Computed values

PBEsol+DMFT at 600 K with J = 0.66 eV and a fixed double counting gives NbMnSi [P-62m] (j: 0.66, double counting: fixed, kelvin: 600) a magnetic ions' share of the states at the poorer edge of the gap by DMFT, taken as 0 if there is no gap or a wide band sets it of 0.0 %.
PBEsol+DMFT at 600 K predicts that LaMn<sub>3</sub>V<sub>4</sub>O<sub>12</sub> [Im-3] (double counting: following, kelvin: 600) has a magnetic ions' share of the states at the poorer edge of the gap by DMFT, taken as 0 if there is no gap or a wide band sets it of 83 % and a mean lasting moment of the Mn atoms by DMFT of 4.0 μB.
PBEsol+DMFT at 600 K gives CoB<sub>2</sub>O<sub>4</sub> [C2/c] (double counting: following, kelvin: 600) a magnetic ions' share of the states at the poorer edge of the gap by DMFT, taken as 0 if there is no gap or a wide band sets it of 84 % and a mean lasting moment of the Co atoms by DMFT of 2.9 μB.
PBEsol+DMFT at 600 K gives gamma-Co<sub>2</sub>SiO<sub>4</sub> (double counting: following, kelvin: 600) a magnetic ions' share of the states at the poorer edge of the gap by DMFT, taken as 0 if there is no gap or a wide band sets it of 91 % and a mean lasting moment of the Co atoms by DMFT of 2.9 μB.